ZrTiNi2Ge2 (P-4m2, No. 115) by RPA@r2SCAN => ΔH_mix relative to TiNiGe (F-43m) and ZrNiGe (F-43m) 23.59 meV/atom
α-Bi2Se3, Ta atom occupying a Bi lattice site (TaBi), substituted fraction x = 1/14 by HSE06 (remark: doubtful: it includes the strain energy of another functional's geometry) => substitution energy E_sub 0.20 eV
V6CrOsRu4 (Immm) by PBEsol => longitudinal acoustic velocity (polycrystalline average) 6.511 km s⁻¹, polycrystalline transverse sound velocity 3.354 km s⁻¹, Debye temperature (elastic) 476.3 K
TiPt2Al (P4/mmm) by PBEsol (remark: without LO-TO splitting) => highest-frequency Γ mode without LO–TO splitting 343 cm⁻¹